{"compound": "a-SiO₂ with F at an areal density of 4.1 × 10¹⁴ cm⁻²", "system": "etch step (*O)3SiF + HF(g) + NH3(g) → (*O)2SiF2 + *OH + NH3(g) (HF breaking the Si-O back bond, with NH3 as the proton's relay), cleavage of the 1.64 Å bond of the Si initially coordinated by F at 1.56 Å and O at 1.61, 1.62 and 1.64 Å, cell area 1.45 nm²", "method": "transition-state theory on HSE06-D3(BJ)//r2SCAN+rVV10 with a CCSD(T) cluster correction", "remark": "r2SCAN+rVV10 missed its lab check on barriers; one patch of a glass that a learned potential made; one site of one small amorphous model; the surface is metastable, as it has a lower form; this method's largest rise lies between other states", "log₁₀[k(25 °C)/s⁻¹] for reaction from the adsorbed complex": 6.4, "log₁₀[k(250 °C)/s⁻¹] for reaction from the adsorbed complex": 9.3, "log₁₀[k(600 °C)/s⁻¹] for reaction from the adsorbed complex": 10.8}
{"compound": "Si(100)-2×1 slab with the dangling bond of every dimer atom saturated by one H", "system": "reaction Si-H* + InEt3 → Si-InEt2* + C2H6 (ligand exchange on a hydrogen-ended surface), simulation box cross-sectional area: 1.18 nm2", "method": "transition-state theory on HSE06-D3(BJ)//r2SCAN+rVV10", "remark": "not checked against measurements", "log10(kf/s⁻¹) at 100 °C starting from the adsorbed pre-reaction complex": 0.0, "log10(kf/s⁻¹) at 200 °C starting from the adsorbed pre-reaction complex": 2.6, "log10(kf/s⁻¹) at 300 °C starting from the adsorbed pre-reaction complex": 4.3, "log10(kf/s⁻¹) at 400 °C starting from the adsorbed pre-reaction complex": 5.5}
{"compound": "Ta(110) with a terrace Cl coverage of 4.9 nm⁻²", "system": "etch step *TaOCl + *Cl → TaOCl2(g) (the Ta is an adatom, and takes Cl from the terrace), periodic surface cell, 1.23 nm² in area", "method": "transition-state theory on rev-vdW-DF2//r2SCAN+rVV10", "remark": "not checked against measurements; the products lie above the transition state", "log10[k(25 °C)/s⁻¹] for crossing the barrier": 4.3, "log10[k(250 °C)/s⁻¹] for crossing the barrier": 7.8, "log10[k(600 °C)/s⁻¹] for crossing the barrier": 9.6}
{"compound": "diamond(111) that is otherwise H-covered", "system": "reaction PH2* → PH* + H* (decomposition of an adsorbed fragment; the group's H moves to a surface C atom that is two bonds from its site) at two neighbouring top atoms (C-PH2 and bare C), simulation box cross-sectional area: 0.88 nm2", "method": "transition-state theory on HSE06-D3(BJ)//r2SCAN+rVV10 with a ωB97M-V cluster correction", "remark": "r2SCAN+rVV10 missed its lab check on barriers", "log₁₀[k(700 °C)/s⁻¹] for the barrier-crossing step": 10.7, "log₁₀[k(900 °C)/s⁻¹] for the barrier-crossing step": 11.1, "log₁₀[k(1100 °C)/s⁻¹] for the barrier-crossing step": 11.3}
{"compound": "hydroxylated hexagonal La₂O₃(0001) with a surface OH concentration of 10.0 × 10¹⁴ cm⁻²", "system": "reaction O-H* + AlEt3 → O-AlEt2* + C2H6 (first ligand exchange), slab model with a 1.20 nm² lateral cell", "method": "transition-state theory on HSE06-D3(BJ)//r2SCAN+rVV10", "remark": "r2SCAN+rVV10 missed its lab check on barriers", "lg(k/s⁻¹), adsorbed state → TS, at 100 °C": 5.0, "lg(k/s⁻¹), adsorbed state → TS, at 200 °C": 6.6, "lg(k/s⁻¹), adsorbed state → TS, at 300 °C": 7.5, "lg(k/s⁻¹), adsorbed state → TS, at 400 °C": 8.2}
{"compound": "clean (101̄0) surface of AlN", "system": "reaction B(C2H5)3(g) → B(C2H5)2* + C2H5* (dissociative adsorption; B(C2H5)2 goes to the N atom and C2H5 to the Al atom) at two top atoms that face each other across a trough (bare Al and bare N), simulation box cross-sectional area: 1.23 nm2", "method": "transition-state theory on HSE06-D3(BJ)//r2SCAN+rVV10", "remark": "r2SCAN+rVV10 missed its lab check on barriers", "log10(kf/s⁻¹) at 1100 °C starting from the adsorbed pre-reaction complex": 12.1, "log10(kf/s⁻¹) at 1350 °C starting from the adsorbed pre-reaction complex": 12.3, "log10(kf/s⁻¹) at 1600 °C starting from the adsorbed pre-reaction complex": 12.4}
{"compound": "uncovered GaN (101̄0) crystal face", "system": "etch step *NH2 + *NH → *N + NH3(g) (NH3 forming from NH2 and a neighbouring NH; once the site has reacted with 3 HBr), simulation box with 0.99 nm² in-plane area", "method": "transition-state theory on rev-vdW-DF2//r2SCAN+rVV10", "remark": "not checked against measurements; the initial surface may have a lower form; the products lie above the transition state", "common logarithm of the barrier-crossing rate coefficient in s⁻¹ at 25 °C": -34.9, "common logarithm of the barrier-crossing rate coefficient in s⁻¹ at 250 °C": -13.9, "common logarithm of the barrier-crossing rate coefficient in s⁻¹ at 600 °C": -2.7}
{"compound": "InAs(110) surface, no adsorbates or surface termination groups", "system": "reaction ZnEt2 → ZnEt* + Et* (dissociative adsorption), slab model with a 1.57 nm² lateral cell", "method": "transition-state theory on ωB97M-V//r2SCAN+rVV10", "remark": "r2SCAN+rVV10 missed its lab check on barriers", "lg(k/s⁻¹), adsorbed state → TS, at 100 °C": 7.6, "lg(k/s⁻¹), adsorbed state → TS, at 200 °C": 8.6, "lg(k/s⁻¹), adsorbed state → TS, at 300 °C": 9.2, "lg(k/s⁻¹), adsorbed state → TS, at 400 °C": 9.7}
{"compound": "otherwise clean (110)-oriented GaSb surface", "system": "reaction H* + H* → H2(g) (recombinative desorption) at two bonded surface atoms (Ga-H and Sb-H), slab model with a 1.58 nm² lateral cell", "method": "transition-state theory on r2SCAN+rVV10", "remark": "this method missed its lab check on barriers", "lg(k/s⁻¹) at 400 °C": 5.0, "lg(k/s⁻¹) at 550 °C": 6.5, "lg(k/s⁻¹) at 700 °C": 7.5}
{"compound": "hydroxylated monoclinic HfO2(-111), with 2.3 terminal OH and 2.3 bridging OH per nm²", "system": "reaction O-H* + ZnMe2 → O-ZnMe* + CH4 (first ligand exchange), 1.31 nm² cell", "method": "transition-state theory on rev-vdW-DF2//r2SCAN+rVV10", "remark": "r2SCAN+rVV10 missed its lab check on barriers; the reference surface relaxed to a lower form", "log10(kf/s⁻¹) at 300 °C starting from the adsorbed pre-reaction complex": 7.1, "log10(kf/s⁻¹) at 400 °C starting from the adsorbed pre-reaction complex": 8.1}
{"compound": "Ge(001)-(2×1), bare except at the reaction site", "system": "reaction SiH2Cl* → SiH2* + Cl* (decomposition of an adsorbed fragment; the group's Cl moves to a surface Ge atom that is three or more bonds from its site, and its Si atom bonds to a surface Ge atom that is two bonds from its site) at the two atoms of one dimer (Ge-SiH2Cl and Ge-Cl), slab model with a 2.56 nm² lateral cell", "method": "transition-state theory on RPBE//r2SCAN+rVV10", "remark": "r2SCAN+rVV10 missed its lab check on barriers; a higher saddle may lie on the way; a state with two lone dangling bonds may have a lower, spin-polarized form; other bonds change too; the reference surface relaxed to a lower form", "lg(k/s⁻¹) at 300 °C": -0.3, "lg(k/s⁻¹) at 400 °C": 1.5}
{"compound": "HfF₄(1̄11) facet", "system": "ligand transfer F* + AlCl(CH3)2 → Cl* + AlF(CH3)2, which hands Cl to a top Hf atom (originally bonded to 6 F), periodic surface cell, 1.78 nm² in area", "method": "transition-state theory on r2SCAN+rVV10", "remark": "this method missed its lab check on barriers; a higher saddle may lie on the way; a lower path may exist; the products lie above the transition state", "log10 of the rate coefficient in s⁻¹ for crossing the activation barrier from the adsorbed state, 150 °C": 10.6, "log10 of the rate coefficient in s⁻¹ for crossing the activation barrier from the adsorbed state, 250 °C": 10.9, "log10 of the rate coefficient in s⁻¹ for crossing the activation barrier from the adsorbed state, 350 °C": 11.1}